First-principles data

Q: What does r²SCAN give for BaLaF5 (C2/c)?
A: The net magnetization is 0.0 μ_B/atom.

Task: estimate the r²SCAN result for Li2SnS3(1 3 -3) (C2/c).
Answer: specific surface energy 0.4 J/m^2

Task: estimate the HSE06 result for Zn3In2Te6 (R3).
Answer: calculated direct band gap 1.57 eV and calculated Eg^SOC 1.27 eV

Q: What does r²SCAN give for SbSiTe3(0001) (R-3)?
A: The IP is 5.0 eV.